{"compound": "Pd4PbAs3", "space_group": "Imm2", "system": "(121) surface", "method": "r²SCAN", "surface energy σ [J/m²]": 0.73}
{"compound": "2H-NaTaS2", "method": "r²SCAN", "calculated band gap E_g [eV]": 0.76}